{"compound": "orthorhombic ordered Ga0.25Al0.75Sb", "space_group": "I212121, no. 24", "method": "MACE-MPA-0 (machine-learned potential)", "formation energy per atom [eV atom⁻¹]": -0.2}
{"compound": "CsRbAg2F6", "space_group": "P4/mmm", "system": "P4/mmm order with 33% unlike pairs", "method": "LDA", "remark": "doubtful", "E − E(I422 ordering) [meV per atom]": -2.250}
{"compound": "monoclinic Al5 Cu3", "space_group": "Pm, no. 6", "system": "-1% [100] uniaxial strain", "method": "EAM (force field)", "E(ε) − E(0) [meV per atom]": 0.495, "stress along the uniaxial loading direction (positive for tension) [GPa]": -1.019}
{"compound": "hexagonal ordered Si0.5Ge0.5", "space_group": "P63/mmc, no. 194", "method": "revTPSS", "density of states within about 0.2 eV of the Fermi energy [states/eV per atom]": 0.370, "relative total energy (P3m1 phase taken as zero) [meV per atom]": 239.5}
{"compound": "monoclinic Ru5 Ta3 W2", "space_group": "P2/m, no. 10", "method": "PET-OMat-S (machine-learned potential)", "average volume per atom [Å³/atom]": 16}
{"compound": "antifluorite K2ReBr6", "system": "biaxially strained by +2% in the (111) plane", "method": "PBE", "remark": "not the ground state", "largest local magnetic moment (spin contribution) [μB]": 1.940, "E(ε) − E(0) [meV per atom]": 1.529, "mean in-plane stress σ∥ (positive = tensile) [GPa]": 0.342}
{"compound": "tetragonal Mg1 S2 Sr1", "space_group": "P4/mmm, no. 123", "method": "PET-MAD-S 1.6 (machine-learned potential)", "formation energy per atom [eV atom⁻¹]": -1.9}
{"compound": "monoclinic O1 P1 Ta1", "space_group": "P21/c, no. 14", "method": "SCAN", "computed bandgap energy [eV]": 0.0}
{"compound": "W3MoO12", "space_group": "I4mm", "system": "+2% uniaxial strain along [110]", "method": "PET-OMat-S (machine-learned potential)", "E(ε) − E(0) [meV per atom]": 3.793, "stress along the uniaxial loading direction (positive for tension) [GPa]": 4.234}
{"compound": "monoclinic ordered NiSi0.25Ge0.75", "space_group": "Pm, no. 6", "system": "biaxially strained by -1% in the (001) plane", "method": "r2SCAN", "average volume per atom [Å³/atom]": 13}
{"compound": "tetragonal Ag1 Ti2", "space_group": "I4/mmm, no. 139", "system": "+3% [110] uniaxial strain", "method": "r2SCAN", "density of states within about 0.2 eV of the Fermi energy [states/eV per atom]": 0.527, "⟨vF⟩ [10⁵ m/s]": 3.955, "E(ε) − E(0) [meV per atom]": 3.009, "stress along the uniaxial loading direction (positive for tension) [GPa]": 2.079}
{"compound": "BAs", "space_group": "P63/mmc", "method": "rev-vdW-DF2", "density ρ [g/cc]": 3.886, "mean nearest-neighbour (NN) spacing [Å]": 1.948, "cell length a [Å]": 3.375, "average nearest-neighbor distance at the 3-coordinate As site [Å]": 1.948, "experiment": "BAs (zincblende, F-43m): density 5.22 g/cm³ (300 K)"}